The (11-20) surface of AuCu2Sn3 [R-3] (3.6 Å film) was studied in r²SCAN, where its density of electronic states g(E) within roughly 0.2 eV on either side of the Fermi level equals 0.602 states/eV per atom.
Within HSE06, the (101) surface of RuRh4Al5 [P4/mmm] (8.7 Å film) is found to have a density of electronic states g(E) within roughly 0.2 eV on either side of the Fermi level of 0.267 states/eV per atom.
CoTi2(1 0 0) [No. 139] (slab thickness = 11.8 Å) was studied in GGA-PBEsol, where its density of electronic states g(E) within roughly 0.2 eV on either side of the Fermi level equals 1.162 states/eV per atom, its spin polarization near EF equals -1.92 % and its maximum site-projected spin moment equals 0.574 μ_B.
BiPd5Mg4 [No. 123] was studied in GGA-PBEsol, where its density of electronic states g(E) within roughly 0.2 eV on either side of the Fermi level equals 0.376 states/eV per atom, its shear modulus (VRH average) equals 28.74 GPa, its Young's modulus (Voigt–Reuss–Hill average) equals 79.06 GPa, its elastic stiffness constant C11 equals 120.2 GPa, its elastic stiffness constant C12 equals 108.9 GPa and its elastic stiffness constant C13 equals 86.00 GPa.